With PBEsol on r2SCAN+rVV10 geometries, we obtain for a free-standing (100) film of 6 cation layers cut from polar orthorhombic (Pca21) ZrO2 (polar axis c, 1×2 cell, bare, doped with 1 Y for Zr and 1 interstitial H per 51 Å² cell, dopants in the second cation layer) (remark: not checked against measurements; the doped film is only metastable; includes a move of the H to the surface) an Y solution energy with bixbyite Y2O3 and H2O as sources and monoclinic ZrO2 as sink of -0.787 eV per Y and a vacuum-level step change ΔΔE_vac (doped minus undoped, dopant side minus opposite side) of -1.33 eV.

With LDA on r2SCAN+rVV10 geometries, we obtain for a slab model of the orthorhombic Pca21 Hf0.5Zr0.5O2 (111) surface (free-standing, 6 cation layers) (polar axis c, Hf and Zr in alternate planes, with 1 × (OH⁻ added on the positive face and H⁺ added on the negative face), doped with 2 Y for Hf and 1 O vacancy per 45 Å² cell, dopants in the outermost cation layer at the polarization's positive face) (remark: not checked against measurements; includes a lasting rearrangement of the host) a dopant formation energy with bixbyite Y2O3 as source and monoclinic HfO2 as sink of -0.901 eV per Y.

With PBEsol on r2SCAN+rVV10 geometries, we obtain for a slab model of the orthorhombic Pca21 HfO2 (010) surface (free-standing, 6 cation layers) (polar axis c, 2×1 cell, bare, doped with 2 Y for Hf and 1 O vacancy per 53 Å² cell, dopants in the second cation layer at the face with the higher vacuum level before doping) (remark: not checked against measurements) a dopant formation energy with bixbyite Y2O3 as source and monoclinic HfO2 as sink of -0.219 eV per Y and a doping-induced shift in the vacuum-level offset (high-E_vac side minus low-E_vac side, as assigned before doping) of -0.44 eV.

With r2SCAN on r2SCAN+rVV10 geometries, we obtain for c-CeO2(111) (fluorite, Fm-3m, free-standing slab, 6 cation layers) (1×2 cell, bare, doped with 2 Y for Ce and 1 O vacancy per 102 Å² cell, dopants in the outermost cation layer) (remark: not checked against measurements) a solution energy (taking up bixbyite Y2O3 and giving off fluorite CeO2) of 0.322 eV per Y and a vacuum-level step change ΔΔE_vac (doped minus undoped, dopant side minus opposite side) of -0.31 eV.